DFT results

Compound & Symmetry & Case & Functional & Remark & Result \\
\hline
diamond cubic Si & - & complex of carbon at an interstitial site and oxygen at an interstitial site, charge +1, Cs symmetry, local vibrational mode: the highest of 4 & r²SCAN & - & harmonic vibrational wavenumber 1067 cm^-1; harmonic vibrational frequency (64-site supercell, single k-point) 1069 cm^-1; harmonic vibrational wavenumber after ¹²C → ¹³C isotopic substitution of the defect's C 1031 cm^-1; ¹⁸O-labelled mode wavenumber in the harmonic approximation (label replacing the ¹⁶O of the defect) 1065 cm^-1; harmonic frequency with one ²⁸Si atom 1.80 Å from the defect's C replaced by ³⁰Si 1064 cm^-1 \\
nitrogen substituting for oxygen in amorphous indium gallium zinc oxide (In:Ga:Zn = 2:1:1) & - & parent site O, CN = 3: Ga (1.87 Å), In (2.10 Å), In (2.25 Å) & DD-PBE0 & a learned potential made the glass; not checked against measurements, and a related check on crystals missed; a single hole may be bound too weakly; one site in one model & (+/0) level's depth below the conduction band minimum 0.86 eV; (0/−) level's depth below the conduction band minimum 1.03 eV; (+/0) level relative to the valence band maximum 2.34 eV; (0/−) level relative to the valence band maximum 2.17 eV \\
gas-phase reaction P(NEt2)3 → P(NEt2)2 + NEt2 & - & - & ωB97M(2)//PBE0-D3(BJ) & not checked against measurements & ΔH$_{diss}$(298 K) of the bond 284.6 kJ mol⁻¹ \\
hexagonal SiC & #186 & (0001) double Shockley stacking fault (6,2), 4H polytype, Zhdanov notation read towards the Si face, 2% biaxial compressive strain in the plane, fault repeat distance 51 Å & r²SCAN & not checked against measurements & calculated decrease in band gap 0.612 eV; ΔE$_{v}$ relative to the perfect crystal 0.031 eV; conduction-band-edge shift with respect to the defect-free crystal, ΔE$_{CBM}$ -0.581 eV \\
the gas-phase dissociative electron attachment e⁻ + FeCp(SiH3)(CO) → FeCp(SiH3)⁻ + CO & - & - & B2GP-PLYP-D3(BJ)//ωB97X-D3(BJ) & not checked against measurements; spin-contaminated & thermochemical threshold at 0 K -0.03 eV \\
methylated amorphous SiO2 (a model of SiOCH), with 2.8 Si-CH3 and 1.4 OH per nm², carrying the product of O-H* + Ru(EtCp)(dmpd) → O-Ru(EtCp)* + Hdmpd & - & reaction Ru(EtCp)* + H2 → RuH* + EtCpH, 1.45 nm² cell & HSE06-D3(BJ)//r2SCAN+rVV10 & not checked against measurements; one patch of a glass that a learned potential made; the precursor's own reaction is doubtful; the slab may have a lower form & reaction energy including product desorption, relative to the separated reactants, with the surface annealed 2.78 eV \\
single Mo adatom on Cu(100) with Mn in a quarter of its top layer & - & - & transition-state theory on r2SCAN+rVV10 & not checked against measurements; functionals disagree on its spin; the added element's arrangement is assumed; the prefactor is assumed, and may be tenfold off & rate per path of the adatom exchange mechanism with a surface-layer atom at 25 °C 0.082 s⁻¹; rate per path of the adatom exchange mechanism with a surface-layer atom at 100 °C 63 s⁻¹; rate per path of the adatom exchange mechanism with a surface-layer atom at 250 °C 130000 s⁻¹; rate per path of the adatom exchange mechanism with a surface-layer atom at 400 °C 1e+07 s⁻¹ \\
gas-phase reaction SiH3Cl → SiH2Cl + H & - & - & r2SCAN-D4//PBE0-D3(BJ) & not checked against measurements & molar reaction enthalpy at 298 K 364.6 kJ mol⁻¹ \\